Computed values

HSEsol run on brookite TiO2 (Pbca) finished: calculated band gap = 3.7 eV; vs expt.: band gap = 3.2 eV (brookite)
vdW-DF-cx run on HfNbSi4Ti2 (Pmmm, No. 47), at 2.5 GPa finished: calculated band gap = 0.0 eV
GW (G0W0 from PBE) run on Ge2Sc2Te5 (P-3m1) finished: calculated band gap = 1.0 eV
GW (G0W0 from PBE) run on cubic perovskite O3PbTi, relaxed from Pmmm finished: calculated band gap = 2.8 eV
HSE06@PBE run on NaHF2 (R-3m) finished: calculated band gap = 9.1 eV
TPSS run on BaCaTi2O6 (Pmm2) finished: calculated band gap = 2.2 eV
HSE06 hybrid DFT run on S2Sn, freestanding sheet finished: calculated band gap = 2.5 eV
r²SCAN+D3(BJ) run on As2PbSn (R3m, No. 160) finished: calculated band gap = 0.4 eV
HSE06 hybrid DFT run on MnSe (R-3m, No. 166), (0001) biaxial strain, ε = +1% finished: calculated band gap = 2.6 eV; vs expt.: unstrained MnSe (NaCl type, Fm-3m): band gap = 2.5 eV
GGA-PBE run on N2NbOSc (Cmmm, No. 65), uniaxially strained by -1% along [010] finished: calculated band gap = 1.2 eV
GGA-PBEsol run on AuLi (Pm-3m, No. 221), with the lattice vectors of LiHg finished: calculated band gap = 0.0 eV
SCAN run on Ag2S (Cmcm, No. 63), (001) biaxial strain, ε = -2.4% finished: calculated band gap = 1.5 eV; vs expt.: unstrained Ag2S (P21/c): band gap = 0.9 eV (300 K)